HSE06 on r2SCAN geometries gives an H atom (neighbours In at 1.91 Å (which has 4 O), In at 1.93 Å (5 O); nearest O at 2.64 and 2.80 Å) at an O vacancy holding one H (charge 0; as H on metal; the missing O was bonded to 3 In and 1 Ga; nearest metals Ga at 1.8 Å, In at 2.4 Å, In at 2.5 Å, In at 2.6 Å and Ga at 3.4 Å) in amorphous In-Ga-Zn-O (In:Ga:Zn = 2:1:2) (remark: not checked against measurements; a learned potential made the glass; it may ionize in a larger cell; this form is never the stable one in HSE06) an isotropic ¹H hyperfine coupling of 84 MHz, a principal ¹H hyperfine value (smallest in size) of 78.0 MHz, a principal ¹H hyperfine value (middle in size) of 80.0 MHz and a principal ¹H hyperfine value (largest in size) of 93.0 MHz. LAK + Boltzmann transport with a constant mean free path predicts that tetragonal B2 Mo3 (No. 127) (r2SCAN structure) (remark: the same calculation in r2SCAN missed its lab check) has an ordinary weak-field Hall coefficient at 295 K (negative if electron-like) (field along a) of -1.16 ×10⁻¹⁰ m³/C, an ordinary weak-field Hall coefficient at 295 K (negative if electron-like) (field along c) of -0.947 ×10⁻¹⁰ m³/C and an ordinary weak-field Hall coefficient at 295 K (negative if electron-like) (averaged over directions) of -1.09 ×10⁻¹⁰ m³/C. optB88-vdW//rev-vdW-DF2 predicts that the dissociation step cyclo[CH(SiI<sub>3</sub>)CHCHCHCH]_ads → Cp_ads + SiI<sub>3</sub>_ads on a tetragonal MoSi<sub>2</sub>(112) slab terminated by Si (remark: the same calculation in rev-vdW-DF2 missed its lab check) has an activation barrier from the adsorbed reactant of 1.16 eV and an energy of the transition state relative to the gas-phase reactant of -1.07 eV. r2SCAN+rVV10 gives the reaction O-H* + acetone → O-(acetone·H)* on SiOCH model surface of methylated a-SiO<sub>2</sub> (2.8 Si-CH<sub>3</sub>/nm², 1.4 OH/nm²) (1.45 nm² cell) (remark: one patch of a glass that a learned potential made; the slab may have a lower form) a Bader charge of the reacting H atom at the transition state of 0.66 e and a Bader charge of the reacting C atom at the transition state of 0.86 e.